BaMgMoO6Sr (#216) / r2SCAN meta-GGA / net magnetic moment: 0.00 μB per atom
Ba3InLu2O9Y (#146), temperature: 300 / HSE06 hybrid DFT / lattice thermal conductivity in its best direction at 300 K by the Boltzmann equation in HSE06: 1.90 W/(m K) / mean lattice thermal conductivity with one isotope of each element at 300 K by the Boltzmann equation in HSE06: 1.77 W/(m K) / share of the heat-carrying phonons' scattering that is by four-phonon collisions at 300 K by the Boltzmann equation in HSE06: 12.2 % / free path beyond which half of the heat is carried at 300 K by the Boltzmann equation in HSE06: 32.7 nm / lattice thermal conductivity along a at 300 K by the Boltzmann equation in HSE06: 1.71 W/(m K) / lattice thermal conductivity along b at 300 K by the Boltzmann equation in HSE06: 1.71 W/(m K)